First-principles data

SG4 gives WMo6 (C2/m) (-0.8% biaxial strain in the (001) plane) a density of states within about 0.2 eV of the Fermi energy of 0.609 states/eV per atom.